Computed values

CHC(O)CC(O)O(ads) → CHC(O)CCO(ads) + O(ads) on the Ir(100) surface
functional: optB88-vdW//rev-vdW-DF2
remark: the same calculation in rev-vdW-DF2 missed its lab check
intrinsic activation energy of the surface step, from the adsorbed reactant: 0.59 eV

a-InGaZnO (In:Ga:Zn = 2:1:1), O atom (neighbours Ga at 1.83 Å (which has 4 O), In at 2.13 Å (5 O), In at 2.16 Å (6 O)), defect-free, quenched sample 5, 1 eV broadening, energy scale calibrated to ZnO's measured peak
functional: r2SCAN with a full core hole
remark: such values missed their lab check; a learned potential made the glass
rising-edge energy at 0.25 Mb in the O K-edge absorption spectrum: 531.85 eV
centre of gravity of the oxygen K-edge X-ray absorption spectrum over 528–548 eV: 538.23 eV
O K-edge XAS peak position (1st of 4 peaks): 533.5 eV
O K-edge absorption peak energy (2nd of 4 peaks): 535.1 eV
energy of the 3rd of 4 peaks in the O K-edge XAS spectrum: 536.7 eV
location of the 4th of 4 maxima in the O K-edge absorption cross-section: 540.0 eV

gaseous MnCp(CO)(PH3), name: carbonyl(cyclopentadienyl)(phosphine)manganese
functional: ωB97M-V//ωB97X-D3(BJ)
remark: not checked against measurements; a ground state's spin is unsure
first vertical ionization energy: 6.23 eV
AIE: 5.79 eV
EA_adiab: 0.48 eV

TaN(100) (cubic, clean, distorted), surface Ta atom (bonded to 5 N, and to Cl and Mo of the adsorbate; 0.5 Å below the adsorbate-free surface's top heavy atom; one of 2 alike) beside reacted MoOCl4 (split into Cl4Mo (on N and Ta) and O (on Ta)), coverage 0.65 per nm²
functional: RPBE ΔSCF on r2SCAN+rVV10 geometries
remark: its lab check passed, but had no case like this; the thin slab distorts; the surface is metastable, as it has a lower form; the slab is probably too thin, so it may be 0.4 eV off; other products may be lower
ΔBE(Ta 4f7/2) vs. the substrate peak: 0.02 eV

(01-12) surface of InF3, ligand transfer F* + GeCl4 → Cl* + GeFCl3, which hands Cl to a top In atom (originally bonded to 6 F), 1.17 nm² cell
functional: rev-vdW-DF2//r2SCAN+rVV10
remark: r2SCAN+rVV10 missed its lab check on barriers; a more strongly bound state lies off this path
overall energy barrier, desorption included (largest energy rise from any state to any later state): 0.21 eV

Mo in Im-3m, Mn-C pair (Mn on Mo's site and interstitial C), 108-site supercell
functional: RPBE on rescaled r2SCAN geometries
remark: not checked against measurements; the functionals find different magnetic states; the interaction reaches far, so further shells and periodic images may matter
binding energy E_b in the most energetically favorable arrangement identified (positive values indicate attraction): 0.790 eV

gas-phase abstraction pathway from ReF6 + CH3 to ReF5 + CH3F
functional: ωB97M-V//ωB97X-D3(BJ)
Eckart-barrier tunneling enhancement factor at the highest saddle point at 100 °C: 1.1
Eckart-barrier tunneling enhancement factor at the highest saddle point at 200 °C: 1.1
Eckart-barrier tunneling enhancement factor at the highest saddle point at 300 °C: 1
Eckart-barrier tunneling enhancement factor at the highest saddle point at 400 °C: 1

amorphous indium zinc oxide with an atomic In:Zn ratio of 2:1, O atom (of a hydroxyl; neighbours In at 2.17 Å (which has 5 O), In at 2.19 Å (6 O); H at 0.991 Å; 0.99 Å from the defect) at interstitial H (charge +1; as a hydroxyl; nearest metals In at 2.4 Å, In at 2.7 Å, In at 2.8 Å, In at 2.9 Å and In at 3.3 Å), 1 eV broadening, energy scale calibrated to ZnO's measured peak
functional: r2SCAN with half a core hole
remark: not checked against measurements; a learned potential made the glass
O K-edge absorption cross section at the 1st of 2 peaks: 0.89 Mb
σ_peak (O K-edge, 2nd of 2 peaks): 1.49 Mb

monolayer SnSSe on monolayer HfSe2, Se-Sn-S from the bottom, in AbC AbC stacking, sites lettered from the bottom, anions in capitals, strained to a common lattice
functional: optB86b-vdW
remark: not checked against measurements
electrostatic potential difference (vacuum above minus vacuum below): -362.7 mV
rigid-layer shear mode frequency: 15.5 cm⁻¹
rigid-layer breathing mode frequency: 29.1 cm⁻¹

Al2Sc in Fd-3m, free-standing 0.5 nm thick (100) film, 5 atomic layers, both faces Al-terminated, 300 K, current along the more conductive in-plane <110> axis
functional: r²SCAN
remark: not checked against measurements
width-normalised Sharvin conductance G_Sh/W: 3.24 G₀/nm
ballistic conductance per unit area: 0.498 ×10¹⁵ S/m²
(G_bal/A)/(G_bal/A)_bulk: 0.916
ratio of electrical conductivity to that of the bulk for a common constant relaxation time: 1.48

Al2Cu in I4/mcm, O_i-S_i defect pair, θ phase structure, 96-site supercell, 4.91 Å apart, sharing no host neighbours, O beside 4 Al, S beside 4 Al
functional: RPBE on rescaled r2SCAN geometries
remark: not checked against measurements; the lone S has another site of nearly the same energy
pair binding energy (positive when binding is favorable): -0.021 eV

amorphous InGaZnO4 (a-InGaZnO4), O atom (bonded to 2 In and 1 Ga; 2.80 Å from the defect) at interstitial H (charge -1; as H on metal; nearest metals Zn at 1.6 Å, In at 1.9 Å, Zn at 2.5 Å, Ga at 3.5 Å and Ga at 3.5 Å)
functional: r²SCAN
remark: not checked against measurements; a learned potential made the glass; usually not the lowest form at this charge; without the cell's charged background, about 0.2 eV higher per unit of positive charge; with the core hole its sign may differ
ΔE_B(O 1s, initial state) with respect to the pristine-film O average: -0.35 eV
initial-state O 1s core-level shift (CLS) from the same atom's binding energy in the pristine structure: 0.05 eV

HF2⁻-mediated Si–Si scission of SiF3-SiF3 (a cluster representing silicon) in aqueous medium, 3 further explicit waters, etchant at 1 mol/L, associative path
functional: PBE0-D3(BJ)/SMD//B3LYP-D4
remark: this method missed its lab check
Gibbs free energy change from the separated reactants to the product complex at 25 °C: -162.4 kJ/mol

ZrSiO4 in I41/amd, interstitial H, charge 0, spin 1/2, about C1 symmetry, nucleus: O with 1 Si at 1.61 Å and 2 Zr at 2.16 to 2.19 Å, 2.16 Å from the atom with the most spin
functional: HSE06
remark: this charge is never the stable one
¹⁷O A-tensor eigenvalue of smallest magnitude: 1.06 MHz
oxygen-17 hyperfine interaction tensor eigenvalue with the middle absolute value: 7.67 MHz
¹⁷O HFC principal value A_ii (greatest in magnitude): 8.12 MHz
A_iso^core(¹⁷O): 0.92 MHz

monoclinic P21/c Hf0.75Zr0.25O2 with 3.12% cation-site Ca doping and 1.56% of O sites vacant for charge compensation, stress-free, one quasi-random Hf23Zr8CaO63 cell
functional: LDA
remark: not checked against measurements
average high-frequency dielectric constant ε_∞: 4.99

AlN in P63mc, ordered alloy with Be substituting for 1 of 8 Al atoms, wurtzite structure, neutral Al7BeN8 cell of symmetry P3m1, in tension along [0001], other stresses relaxed
functional: r²SCAN
remark: the cell distorts with no load, and only one orientation of that was followed
total magnetization per 16-atom cell under 0% tensile strain: 1 Bohr magnetons
total magnetization per 16-atom cell under 1% tensile strain: 1 Bohr magnetons
total magnetization per 16-atom cell under 2.5% tensile strain: 1 Bohr magnetons
total magnetization per 16-atom cell under 5% tensile strain: 1 Bohr magnetons
total magnetization per 16-atom cell under 7.5% tensile strain: 1 Bohr magnetons
total magnetization per 16-atom cell under 10% tensile strain: 1 Bohr magnetons

the reaction Al(CH3)F* → Al(CH3)* + F* on Al/Ru-terminated RuAl(110)
functional: harmonic transition-state theory on rev-vdW-DF2
remark: this method missed its lab check on barriers
log10 of the rate constant of the forward reaction in s⁻¹ at 200 °C: 8.6
log10 of the rate constant of the forward reaction in s⁻¹ at 300 °C: 9.6
log10 of the rate constant of the forward reaction in s⁻¹ at 400 °C: 10.2
log10(k_rev/s⁻¹) at 300 °C, per site at unit coverages: 13.0

gaseous TiH2, name: titanium dihydride
functional: binary-encounter-Bethe (BEB) theory on G0W0 levels//ωB97X-D3(BJ)
remark: not checked against measurements
maximum total electron-impact ionization cross section: 5.83 Å²
incident electron energy at maximum ionization cross section: 62 eV

Al3Ru2 in I4/mmm, Rh-for-Ru substitution (Rh_Ru)
functional: optB86b-vdW on r2SCAN geometries
remark: not checked against measurements
dissolution energy of Rh with elemental bulk Rh and Ru as reference states: -0.78 eV

diamond(100)-(2×1), with one H on each dimer atom, after replacing 1.0 H per nm² by Br, reaction H(surface) + 1/2 Br2(g) → Br(surface) + 1/2 H2(g), 1.01 nm² cell
functional: rev-vdW-DF2//r2SCAN+rVV10
remark: r2SCAN+rVV10 missed its lab check on metals
ΔE_r averaged over coverage from 0 to this value: 0.04 eV

gaseous RuO2H, name: hydridodioxoruthenium
functional: G0W0@ωB97X-D3(BJ)//ωB97X-D3(BJ)
remark: not checked against measurements
negative of the energy of occupied level 1 relative to vacuum, counted from the highest, degenerate levels grouped: 10.3 eV
negative of the energy of occupied level 2 relative to vacuum, counted from the highest, degenerate levels grouped: 10.7 eV
negative of the energy of occupied level 3 relative to vacuum, counted from the highest, degenerate levels grouped: 11.0 eV
negative of the energy of occupied level 4 relative to vacuum, counted from the highest, degenerate levels grouped: 12.3 eV
negative of the energy of occupied level 5 relative to vacuum, counted from the highest, degenerate levels grouped: 12.5 eV
negative of the energy of occupied level 6 relative to vacuum, counted from the highest, degenerate levels grouped: 13.5 eV

Hf0.5Zr0.5O2 (orthorhombic, (100) orientation) on Al2O3 (amorphous), O atom (bonded to 3 Al at 1.78 to 1.83 Å; 2.6 Å from the defect's centre; 2.3 Å into the amorphous Al2O3 from the interface) at an O vacancy (charge 0; at the interface) in a stack
functional: r2SCAN ΔSCF on HSE06 geometries
remark: atoms' shifts narrowly missed their lab check; one small model of the interface; the alloy is an ordered stand-in; includes this model's interface dipole
O 1s BE shift with respect to the mean line of pristine o-Hf0.5Zr0.5O2: 0.60 eV

HfO2/SiO2/Si(001), Si atom (bonded to 3 O at 1.66 to 1.84 Å and 1 Hf at 2.80 Å; 1.3 Å from the defect's centre; 0.7 Å into the amorphous SiO2 from the SiO2/HfO2 interface nearest the channel's upper face) at an O vacancy (charge 0; 0.1 Å into the amorphous HfO2 from the SiO2/HfO2 interface nearest the channel's upper face) in a stack
functional: PBEsol ΔSCF on HSE06 geometries
remark: atoms' shifts narrowly missed their lab check; one small model of the interface; includes a wider rearrangement of the stack; atoms move off their sites; a final state kept from drawing electrons into an empty level; the frozen core made Si's shifts 12% too large in test molecules; includes this model's interface dipole
ΔE_B(Si 2p) referenced to the mean E_B inside the Si without the defect: 2.44 eV
initial-state (IS) core-level shift ΔE_IS of Si 2p, with the mean binding energy inside the defect-free silicon taken as zero: 1.06 eV
Si 2p XPS shift, screening part (ref. average peak position inside defect-free silicon): 1.38 eV

free-standing (001) slab of polar orthorhombic (Pca21) HfO2 with 6 cation layers, polar axis c, with 3 H2O taken up on each face per 26 Å² cell, faces named by its polarization as cut
functional: HSE06 on r2SCAN+rVV10 geometries
remark: not checked against measurements; the film left that phase as it relaxed, and what it became depends on the search; some molecules are loosely bound and turn easily; sensitive to the arrangement of H; the k-mesh can miss a band edge
IP (P⁻ surface): 5.62 eV
electron affinity χ of the positively poled surface: 1.69 eV
EA of the negatively polarized surface: 0.80 eV
computed band gap E_g (counting any surface states): 4.8 eV